According to r2SCAN+rVV10, tetragonal Bi₄La₂Zn in P-4m2, #115 has a Fermi-level density of states g(E_F) in the presence of SOC of 0.36 per eV per atom.
According to r2SCAN+U+rVV10 shifted to the HSE06 gap, monoclinic FMoO in C2/m, #12 has a n(0) of 2.10, a high-frequency dielectric constant of 4.39, a refractive index n (λ = 589 nm) of 2.18, a double refraction at long wavelengths of 0.220, a birefringence at 589 nm of 0.242 and a constringence of 15.
According to r2SCAN+rVV10, triclinic C₃₄H₂₂N₆O₁₄Zn₄ in P-1, #2 has an electron m* (∥ a) of 3.2 m_0.
At the DFT-r2SCAN level, LiAuC2 in P-6m2 shows a V/N of 16 A^3/atom.
According to r2SCAN+U, rhombohedral BiCrIn₂O₆ in R3, #146 has a calculated min. direct gap of 2.73 eV and a calculated fundamental gap including spin–orbit effects of 2.33 eV.
According to DFT-r2SCAN, orthorhombic NiPd₆Ta₂ in Fmmm, #69 has a V/N of 15 A^3/atom.
According to DFT-r2SCAN, orthorhombic CuSc₃ in Cmcm, #63 has a μ_0M_s of 0.17 T and a Fermi-level spin polarization of 26 %.
At the DFT-r2SCAN level, tetragonal PdZn₃Zr₁₂ in P4/mmm, #123 shows a calculated band-gap energy of 0.0 eV.
According to DFT-r2SCAN, orthorhombic GaO₆Tm₃ in Cmc2₁, #36 has a CBM effective mass of 0.45 m_0.
At the r2SCAN+U level, Rb2NaUF8 in I-4m2 shows a μ_0M_s of 0.056 T.
According to r2SCAN+U, monoclinic Br₈CeSn₂Tl in P2/m, #10 has an electron DOS effective mass of 9.3 m_0, an electron effective density of states (Nc) at 300 K of 7.1e+20 per cm³, an energy separation to the next conduction band of the same spin of 0.00 eV, an energy of the opposite-spin conduction band minimum above the CBM of 0.48 eV, a valence-band density-of-states effective mass of 19 m_0 and an effective density of states for holes at T = 300 K of 2.1e+21 per cm³.
According to r2SCAN+U, K2PuBr6 in C2/m has a principal EFG component V_zz at the K site of -0.61 ×10²¹ V/m², a K quadrupolar asymmetry parameter η_Q of 0.40, a K quadrupolar coupling constant C_Q (absolute value) of 0.895 MHz and a highest zero-field quadrupole resonance frequency of the K nuclei of 0.459 MHz.
According to DFT-r2SCAN, CsRbMgPb in P21/m has an electron effective mass m_e* along the b direction of 0.12 m_0, an electron effective mass m_e* at 5° from a of 0.14 m_0 and an electron effective mass m_e* at 5° from the (001) normal of 0.21 m_0.
At the DFT-r2SCAN level, Rb6Ag2O in P63mc shows an Ag 4d partial density of states at the Fermi level per eV per Ag atom of 0.003 and an O 2p partial density of states at the Fermi level per eV per O atom of 0.12.
According to r2SCAN+U, monoclinic NbO₄V in P2₁/c, #14 has a minimum Nb–O interatomic distance of 1.98 angstrom and a minimum V–O interatomic distance of 2.01 angstrom.
At the DFT-r2SCAN level, ZrPtAl5 in P4/mmm shows a bare intraband plasma frequency ħω_p of 4.90 eV, a minimum unscreened plasma energy over polarizations of 3.45 eV, a lowest plasmon energy of 16.91 eV, an opaque-surface solar absorptance α_sol of 42 %, a T_lum (film thickness 10 nm) of 27 % and a width of the energy range where the principal components of Re ε differ in sign of 0.00 eV.